monoclinic Li3MgIr4Zn4 [Cm] was studied in OFR2, where its theoretical Eg equals 0.0 eV. trigonal In4GaScN6 [P3] was studied in SevenNet-l3i5+D3(BJ) (machine-learned potential), where its average volume per atom equals 15 Å3/atom.